formula; symmetry; functional; result
FeNiGa2; P4/mmm, #123; DFT-r2SCAN; formation energy per atom -0.1 eV/atom
Pb2Ti3O8; C2/m; DFT-r2SCAN; hole effective mass (harmonic mean over directions) 0.653 m_0